First-principles data

We ran HSE06 on Lu2AsO2 in Ibam and found that its calculated minimum direct energy gap is 1.66 eV. We ran r²SCAN on CoFe2Se4 in Pban, #50 and found that its maximum local moment m_max is 3.30 Bohr magnetons and its magnetization is 0.20 T. When K2CuCl2F2 in Cmce is calculated with r²SCAN+rVV10, the formation energy is -2.17 eV/atom. We ran HSE06 on Ge4H7P3 in P1, #1 and found that its calculated band gap Eg is 1.39 eV. When Be3GaTa2 in P63/mmc, #194 is calculated with r²SCAN, the cell volume per atom is 12.3 Å3/atom. When YbBrF in P4/nmm is calculated with r²SCAN, the formation energy is -3.15 eV/atom. When Ruddlesden-Popper Ba2O4Zr in I4/mmm, #139 is calculated with r²SCAN, the shear elastic modulus is 59 GPa and the modulus of elasticity in tension is 152 GPa. We ran r²SCAN+U+rVV10 on Cl6LiTi2 in C2, #5 and found that its cell volume per atom is 21.9 Å3/atom. When AgCsF6Ge in P312, #149 is calculated with r²SCAN, the cell volume per atom is 20.0 Å3/atom. We ran r²SCAN+U on inverse trirutile Mn2O6Te in P42/mnm, #136 and found that its maximum spin polarization of the current over all directions is 0.0 %, its max. AM spin splitting is 0.00 eV, its average altermagnetic (AM) splitting of opposite-spin bands is 0.000 eV and its stabilization energy of the best altermagnetic state over the best non-altermagnetic state is -103.1 meV per magnetic atom. When sulvanite-type copper vanadium telluride is calculated with r²SCAN, the mass density is 6.06 g/cm³, the energy relative to competing phases is -57 meV per atom and the E_coh per atom is 3.48 eV/atom. When Cs2S3TeZn3 in Pna21, #33 is calculated with HSEsol, the calculated minimum direct energy gap is 3.34 eV, the calculated fundamental gap including spin–orbit effects is 3.23 eV, the mass density is 4.62 g/cm³ and the energy relative to competing phases is 37 meV per atom. When Be4Se3Te in Pmn21, #31 is calculated with HSEsol, the calculated band gap Eg is 3.52 eV. When K2Mo3Te6W3 in P21/m, #11 is calculated with r²SCAN+rVV10, the bulk modulus B0 is 16 GPa. When orthorhombic bismuth metasilicate in Cmc21, #36 is calculated with PBE, the mass density is 7.49 g/cm³, the energy relative to competing phases is 17 meV per atom and the E_coh per atom is 4.97 eV/atom. When La2Mn7O10 in P-1, #2 is calculated with r²SCAN+U, the calculated minimum direct energy gap is 1.84 eV.